Computed values

Crystal  Symmetry  System  Theory  Remark  Result
isolated Cr adatom at the B-type step (triangular microfacet) on Pt(111)  -  -  transition-state theory on r²SCAN+rVV10 with PBEsol's prefactor  this method missed its lab check on barriers; the slab's magnetism may be an artefact  Γ_hop per path for step descent at 25 °C 1300 s⁻¹; Γ_hop per path for step descent at 100 °C 93000 s⁻¹; Γ_hop per path for step descent at 250 °C 1.3e+07 s⁻¹; Γ_hop per path for step descent at 400 °C 1.9e+08 s⁻¹
reaction In(OH)2(H2O)-OIn(OH)2(H2O) + CH3COOH (aq, In-O cleavage, In2O3 cluster model)  -  3 added explicit waters, c(etchant) = 1 mol/L, via initial addition of the new group to the metal  LC-ωPBE-D3(BJ)/SMD//B3LYP-D4  this method missed its lab check; includes the metal's uptake of water; the metal may hold too few waters; forms with a further bridge, which can be much lower, were left out  complexation free energy at 25 °C (reactant complex minus separated reactants) -66.9 kJ mol⁻¹; ΔG for forming the first intermediate, with the bond unbroken and a new non-water ligand on the metal, from the separate reactants at 25 °C -82.9 kJ mol⁻¹; Gibbs free energy change ΔG on going from the separated reactants to the second TS (In–O bond formation) at 25 °C -62.4 kJ mol⁻¹; ΔG of the second intermediate vs. separated reactants (bond intact, new ligand other than H2O on the metal, 25 °C) -88.2 kJ mol⁻¹; ΔG(TS3, In–O cleavage) vs. separated reactants at 25 °C -48.7 kJ mol⁻¹
amorphous In-Zn mixed oxide with a molar In-to-Zn ratio of 1:5  -  O atom (bonded to 4 Zn; 3.48 Å from the defect) at interstitial H (charge +1; as a hydroxyl; nearest metals Zn at 2.3 Å, Zn at 2.4 Å, Zn at 2.6 Å, Zn at 2.7 Å and Zn at 2.8 Å)  HSE06 on r²SCAN geometries  such values missed their lab check; a learned potential made the glass; includes a lasting rearrangement of the glass  ¹⁷O quadrupolar coupling constant C_Q -1.17 MHz
α-Al2O3  R-3c  nearest-neighbor Y_Al–Zn_Al pair, charge +1, spin 1, about C1 symmetry, nucleus: O with 3 Al at 1.89 to 1.96 Å, 2.79 Å from the atom with the most spin  r²SCAN on HSE06 geometries  -  e²qQ/h for ¹⁷O -9.15 MHz; N↑ − N↓ in the atom's Voronoi cell 0.604 electrons
bare Co(0001)  -  C atom (bonded to O, and to 3 Co of the surface) of intact adsorbed CO, coverage 1.19 per nm²  PBEsol ΔSCF on r²SCAN+rVV10 geometries  -  EB(C 1s) (EF = 0, calibrated to one experimental line) 285.32 eV
C2/m β-Ga2O3 with 4.17% Se-for-Ga substitution (1.6×10²¹ dopants per cm³)  -  neutral dopants periodically arranged on Cs sites with 4-fold oxygen coordination, undoped lattice constants from r2SCAN, SOC omitted  LAK on r²SCAN geometries  not checked against measurements; another form is close in energy, and other methods may prefer it  change in energy on doping of the lowest minority-spin level arising from the splitting of the conduction band edge -2.483 eV; minority-spin CB edge spectral weight in the lowest split component 14 %; shift of the second-lowest minority-spin CBM-derived level upon doping 0.293 eV; minority-spin spectral weight of the second-lowest level of the split conduction band edge 81 %
rutile TiO2  -  Rh_Ti, charge +2, spin 3/2, about C2 symmetry, nucleus: O with 3 Ti at 1.93 to 1.99 Å, 4.5 Å from the atom with the most spin, mean of 4 alike  PBEsol on HSE06 geometries  the ground state is unsure; the sign means little, as η is near 1  e²qQ/h for ¹⁷O 0.96 MHz
Zn diffusion along the Σ13 (31-40)[0001] symmetric tilt grain boundary in hcp Ru  -  -  PBEsol  the same calculation in r2SCAN missed its lab check  migration barrier of the Zn_Ru–V_Ru complex in the [0001] direction 1.78 eV; migration barrier of the Zn_Ru–V_Ru complex in the [5-720] direction 1.73 eV; diffusion barrier of the Zn interstitial or interstitialcy along [0001] 1.60 eV; diffusion barrier of the Zn interstitial or interstitialcy along [5-720] 2.14 eV
amorphous In-Zn mixed oxide with a molar In-to-Zn ratio of 1:2  -  Zn atom (bonded to 4 O at 1.90 to 1.99 Å) (the lower in coupling of 2 such), defect-free quenched configuration #5  r2SCAN  such values missed their lab check; a learned potential made the glass  ⁶⁷Zn quadrupole coupling constant (C_Q) 13.3 MHz; EFG asymmetry parameter η 0.38
amorphous SiO2 slab bearing 4.1 OH per square nanometer of surface  -  band of the C-C stretch of CH3 bonded to C (mixed with the rock of CH3 bonded to C; the higher in wavenumber of 2 such; 2 modes per cell) at the reacting site after the step O-H* + SiMe3(NEt2) → O-SiMe2(NEt2)* + CH4, in-plane cell area of 1.5 nm²  PBEsol  one small patch, and a learned potential made the glass; the product may have lower forms  d_avg of the bonds involved in the stretching mode 1.520 Å
amorphous In-Zn mixed oxide with a molar In-to-Zn ratio of 5:1  -  In atom (bonded to 6 O at 2.03 to 2.52 Å), defect-free quenched configuration #6  r2SCAN  such values missed their lab check, which had only other elements; a learned potential made the glass  nuclear quadrupole interaction constant C_Q(¹¹⁵In) -175 MHz; EFG asymmetry parameter η 0.42
a-In–Ga–Zn–O with cation ratio In:Ga:Zn = 2:1:1  -  O atom (bonded to 2 In and 1 Ga; to 1 In and 1 Ga without the defect; 3.42 Å from the defect) at an O vacancy (charge 0; the missing O was bonded to 1 In and 2 Ga; nearest metals In at 1.6 Å, Ga at 1.7 Å, Ga at 2.2 Å, Zn at 3.4 Å and Zn at 3.5 Å)  r2SCAN  such values missed their lab check; a learned potential made the glass  ¹⁷O quadrupolar coupling constant C_Q 3.75 MHz; EFG asymmetry parameter η 0.33